{"compound": "SiC", "space_group": "F-43m", "system": "equitriaxial tensile stress state", "method": "r2SCAN meta-GGA", "remark": "on a k-mesh that may miss the band edges", "calculated band gap at 10% mean linear strain [eV]": 1.84, "calculated band gap at 12% mean linear strain [eV]": 1.84, "calculated band gap at 14% mean linear strain [eV]": 1.84, "calculated band gap at 16% mean linear strain [eV]": 1.60, "calculated band gap at 18% mean linear strain [eV]": 1.06, "calculated band gap at 20% mean linear strain [eV]": 0.55}